{"formula": "Sn for Si in the film (site 1, with 4 Si as neighbours) at a contact of amorphous Ti0.33Si0.67 on Si, sample 3", "xc": "a tunnelling model on r2SCAN (VASP, relaxed, force limit: 0.01, spin orbit: False)", "log10 of the contact resistivity in Ω cm²": -9.01}
{"formula": "silicon contacted by amorphous Ni0.50Si0.50 (sample 3) with Sb in place of Si at site 1 of plane 3 (4 neighboring Si atoms)", "xc": "a tunnelling model on HSE06+SOC (our DFT code)", "log10 of the contact resistivity in Ω cm²": -9.35}
{"formula": "Si0.5Ge0.5 contacted by amorphous Ti0.50(Si,Ge)0.50 (wide sample 10) with the Si atom at site 1 of plane 1 (first neighbours: 3 Ge, 1 Si) replaced by Ga", "xc": "a tunnelling model on HSE06+SOC", "log10 of the contact resistivity in Ω cm²": -9.06}
{"formula": "S-doped a-Ti0.50Si0.50/Si contact (wide sample 8, dopant on Si site 5 in plane 1, coordination: 6 Ti + 2 Si)", "xc": "a tunnelling model on r2SCAN (VASP, relaxed)", "log10 of the contact resistivity in Ω cm²": -9.12}